Ta2Te3Se in P3m1 was studied in optB88-vdW, where its cell volume per atom equals 26.8 Å³/atom.
Mg2Pb in Fm-3m was studied in PET-OMat-S (machine-learned potential) (remark: without LO-TO splitting), where its maximum zone-center phonon frequency (no LO-TO splitting) equals 194 cm^-1.
α-tungstia in #130 (8 GPa) was studied in PET-OMat-S (machine-learned potential), where its lowest ω_opt(Γ) (< 0 if imaginary) equals -74.81 cm^-1.
Experimentally, unstrained Lu (P63/mmc) has a density of 9.841 g/cm³ (298 K). Experimentally, unstrained Lu (hcp, P63/mmc) has a = 3.503, c = 5.551 Å. lutecium (Lu) in #194 (uniaxial [0001] strain of -2.25%) was studied in DFT-PBE, where its unit-cell edge length a equals 3.517 Å, its unit-cell edge length c equals 5.345 Å, its D_calc equals 10.15 g/cm3, its average nearest-neighbor distance ⟨d_NN⟩ equals 3.357 Å, its shortest Lu nearest-neighbour distance equals 3.357 Å and its maximum distance from Lu to its first-shell neighbors equals 3.517 Å.
Within DFT-PBE, MgVPCl in #123 (under biaxial strain of -0.75% in the (001) plane) is found to have an E_strain of 0.897 meV per atom and a mean in-plane normal stress in the tension-positive convention of -1.243 GPa.
cerium iron iridium phosphide (CeFeIrP2) in #119 was studied in PET-OMat-S (machine-learned potential), where its heat of formation equals -0.95 eV/atom.
PbSiC2 in P3m1 (-1% biaxial strain in the (0001) plane) was studied in HSE06@PBE, where its computed direct band gap equals 1.311 eV.
Co6TaGeSi in P-6 (spins alternating (0001) planes) was studied in DFT-PBE, where its density of electronic states g(E) within roughly 0.2 eV on either side of the Fermi level equals 1.244 states/eV per atom and its maximum local spin moment equals 0.000 μB.
SnC7 in P-43m was studied in LAK (remark: without LO-TO splitting), where its maximum zone-center phonon frequency (no LO-TO splitting) equals 1196 cm^-1.
tungsten molybdenum silicide (W3MoSi8) in #65 (under biaxial strain of +1% in the (100) plane) was studied in DFT-PBEsol (remark: doubtful: the average over energy may be far from the value at the Fermi level itself, and can even change the other way), where its density of electronic states g(E) within roughly 0.4 eV on either side of the Fermi level equals 0.131 states/eV per atom.
In the lab, BaTiO3 (Pm-3m) shows a Young's modulus of 120 GPa (cubic, ceramic, above Tc), a C11 of 214 GPa (cubic), a C12 of 140 GPa (cubic) and a C44 of 119 GPa (cubic). In the lab, BaTiO3 (tetragonal, P4mm) shows a shear modulus of 67 GPa (293 K, polycrystal average from single-crystal data). Within DFT-PBE, cubic barium metatitanate in #221 is found to have a G_Hill of 107.9 GPa, a Young's modulus (Voigt–Reuss–Hill average) of 264.6 GPa, a second-order elastic constant C11 of 278.6 GPa, a second-order elastic constant C12 of 101.7 GPa and a second-order elastic constant C44 of 123.3 GPa.
Within DFT-PBE, platinum palladium nickel germanide (PtPd2NiGe2) in #115 is found to have a computed band-gap energy of 0.00 eV.